Computed values

r²SCAN+rVV10 on rescaled rev-vdW-DF2 geometries run on subsurface interstitial P under the Si/Ti-terminated TiSi(210) surface, axes b < c < a, 1.0 P atoms/nm², most stable site up to 2.15 Å deep (remark: the same calculation in rev-vdW-DF2 missed its lab check on pure metals; metastable, as a structure with a displaced host atom lies over 1 eV lower) finished: absorption energy of P relative to PH₃(g) − 3/2 H₂(g) (negative = exothermic) = 1.91 eV, E_rel with respect to P_ads = 2.90 eV
rev-vdW-DF2 run on subsurface Cl interstitial in Si-terminated h-MoSi₂(101̄1), 1.4 Cl/nm², most stable site at depth ≤ 2.15 Å (remark: this method missed its lab check on pure metals; metastable, as a structure with a displaced host atom lies over 1 eV lower) finished: solution energy E_sol of Cl relative to HCl(g) − ½ H₂(g) (E_sol < 0 exothermic) = 6.08 eV, E_rel with respect to Cl_ads = 7.38 eV
rev-vdW-DF2 run on subsurface N interstitial at the Si-terminated PtSi(011) surface, axes b < a < c, 1.3 N atoms/nm², most stable site 2.37 to 4.73 Å deep (remark: this method missed its lab check on pure metals) finished: absorption energy of N relative to NH₃(g) − 3/2 H₂(g) (negative = exothermic) = 2.31 eV
rev-vdW-DF2 run on subsurface interstitial F under the Sc-terminated ScSi(010) surface, axes c < a < b, 1.7 F atoms/nm², most stable site up to 2.15 Å deep (remark: this method missed its lab check on pure metals; run without spin, though it may be magnetic; metastable, as a structure with a displaced host atom lies lower) finished: solution energy E_sol of F relative to HF(g) − ½ H₂(g) (E_sol < 0 exothermic) = 1.03 eV, E_rel with respect to F_ads = 3.34 eV
rev-vdW-DF2 run on subsurface O interstitial at the Si-terminated ZrSi₂(021) surface, with c < a < b, 1.6 oxygen atoms per square nanometre, lowest-energy site from 2.58 to 5.16 Å beneath the surface (remark: this method missed its lab check on pure metals) finished: oxygen absorption energy from H₂O gas with release of H₂ gas (positive = endothermic) = 0.71 eV, E_rel with respect to O_ads = 2.25 eV
rev-vdW-DF2 run on hydrogen interstitial in the subsurface region of Ru(101̄1), H coverage of 1.5 atoms/nm², most favorable site 2.15 to 4.3 Å beneath the surface finished: H solution energy relative to half a gas-phase H₂ molecule (negative if exothermic) = 0.34 eV